Calculated properties

* hydroxyl-terminated wurtzite ZnO(0001) with bridging OH at a surface density of 5.6 nm⁻², surface Zn atom (bonded to 5 O; 1.2 Å below the adsorbate-free surface's top heavy atom; one of 2 alike) beside intact adsorbed iPrOH, adsorbed at a surface density of 0.92 × 10¹⁴ per cm²: HSE06 ΔSCF on r2SCAN+rVV10 geometries (remark: the slab has an unscreened polarization field; the slab's own field lowers the top's lines by roughly 0.2 eV against the substrate's; its calibration, in a metal, may not carry over; at best metastable, as a reacted form is lower; a bond of the surface opens) core-level Zn 2p3/2 binding energy (from the vacuum level of the adsorbate-free surface, calibrated to one measured line) 1024.11 eV